We ran DFT-r2SCAN on Hf6C5 (C2/m) and found that its bulk modulus is 209 GPa.
We ran DFT-r2SCAN on Ti3Ni2Ir2 (C2/m) and found that its bulk modulus is 210 GPa.
When ScFeSi2 (Pbam) is calculated with DFT-r2SCAN, the bulk modulus is 124 GPa.
We ran DFT-r2SCAN on Zn2Sn2As3N (C2) and found that its bulk modulus is 75 GPa.